{"compound": "SrBa2As2", "space_group": "P-3m1, #164", "system": "+0.75% biaxial strain parallel to (0001)", "method": "DFT-PBEsol", "elastic strain energy [meV/atom]": 0.802, "avg. in-plane stress (+ = tension) [GPa]": 0.490}
{"compound": "Sn2CuZnP3Sb", "space_group": "P1, #1", "method": "DFT (LDA)", "ΔHf [eV per atom]": 0.0}
{"compound": "AuCa2As", "space_group": "Fm-3m, #225", "method": "DFT-r2SCAN", "cell volume per atom [A^3/atom]": 24}
{"compound": "GaIn5Sb5As", "space_group": "P3m1, #156", "method": "revM06", "theoretical E_gap [eV]": 1.4}
{"compound": "GaPtCa2O6", "space_group": "R-3, #148", "method": "DFT-r2SCAN", "mean density of states in a window of roughly ±0.2 eV centred on EF [states/eV per atom]": 0.517}
{"compound": "GaAg2SrGe", "space_group": "I4mm, #107", "method": "DFT-r2SCAN", "lattice constant a [Å]": 4.533, "c [Å]": 10.52, "density ρ [g cm⁻³]": 6.850, "mean NN distance [Å]": 2.740}
{"compound": "AuSbO4", "space_group": "C2/c, #15", "method": "DFT-r2SCAN", "remark": "doubtful", "effective mass of electrons [mₑ]": 2.77}
{"compound": "CuSiSbS", "space_group": "R3m, #160", "method": "DFT-r2SCAN", "density ρ [g cm⁻³]": 4.666, "mean NN distance [Å]": 2.293, "lattice constant a [Å]": 3.958, "c [Å]": 19.31, "mean bond length between the Sb site and its 4 nearest neighbours [Å]": 2.582}
{"compound": "Hf3Te2", "space_group": "I4/mmm, #139", "system": "+0.75% biaxial strain parallel to (001)", "method": "optB88-vdW", "theoretical E_gap [eV]": 0.0}
{"compound": "CdMgSe2", "space_group": "P-4m2, #115", "method": "DFT-PBEsol", "cell volume per atom [A^3/atom]": 27}
{"compound": "ZnNa2GeTe4", "space_group": "I-4, #82", "method": "DFT-PBEsol", "remark": "without LO-TO splitting", "highest Γ-point phonon frequency [cm⁻¹]": 226}
{"compound": "Zn2CaSrCl8", "space_group": "I-4, #82", "method": "DFT-PBEsol", "ΔHf [eV per atom]": -1.8}
{"compound": "AlBAs2", "space_group": "P-4m2, #115", "system": "+0.75% biaxial strain parallel to (001)", "method": "DFT-PBEsol", "remark": "without LO-TO splitting", "highest Γ-point phonon frequency [cm⁻¹]": 614}
{"compound": "Cu2Sn3Al", "space_group": "Fmm2, #42", "method": "DFT-r2SCAN", "remark": "without LO-TO splitting", "highest Γ-point phonon frequency [cm⁻¹]": 174}
{"compound": "CaCs2TeS", "space_group": "Ima2, #46", "method": "DFT-HSE06", "ΔHf [eV per atom]": -1.5}
{"compound": "MnNb3", "space_group": "Cmmm, #65", "method": "AM05", "cell volume per atom [A^3/atom]": 16}
{"compound": "Sn3Co2", "space_group": "P-3m1, #164", "system": "keeping the Co2In3 lattice", "method": "HISS", "theoretical E_gap [eV]": 0.0}
{"compound": "ZnSiN2", "space_group": "R3m, #160", "system": "shear strain of +4.5% between the [1-100] and [0001] directions", "method": "DD-r²SCANH", "theoretical E_gap [eV]": 2.4}
{"compound": "AlAuSeS", "space_group": "Pma2, #28", "method": "rVV10", "bulk modulus K [GPa]": 27}
{"compound": "SnKH", "space_group": "Ama2, #40", "method": "DFT-HSE06", "ΔHf [eV per atom]": -0.2}
{"compound": "Ca2Ge2Te3Se", "space_group": "Pm, #6", "method": "PET-MAD-S 1.6 (machine-learned potential)", "cell volume per atom [A^3/atom]": 29}
{"compound": "K2H2SSe", "space_group": "Pm, #6", "method": "DFT-PBEsol", "directionally averaged hole effective mass (harmonic mean) [mₑ]": 0.862, "polycrystalline shear modulus in the Voigt-Reuss-Hill approximation [GPa]": 4.90, "aggregate Young's modulus Y (VRH) [GPa]": 13.23, "VRH Poisson's ratio": 0.349, "polycrystalline P-wave velocity [km s⁻¹]": 3.070}
{"compound": "ZnHg2Cd2S5", "space_group": "Cm, #8", "method": "PET-MAD-S 1.6 (machine-learned potential)", "ΔHf [eV per atom]": -0.6}
{"compound": "TiHgCu2Se4", "space_group": "I-42m, #121", "method": "DFT-r2SCAN", "cell volume per atom [A^3/atom]": 23}